Calculated properties

1. hexagonal CdS(0001)B/rhombohedral Al2O3(0001) heterostructure, coincidence cell 2: r2SCAN+rVV10 with HSE06 band edges Ev(CdS) - Ev(Al2O3) 0.943 eV, Ec(CdS) - Ec(Al2O3) -5.06 eV
2. GaS/W0.25Mo0.75Se2 bilayer: r2SCAN+rVV10 with HSE06 band edges (remark: this method failed a lab check: barrier for holes) Ev(Mo0.75W0.25Se2) - Ev(GaS) 1.28 eV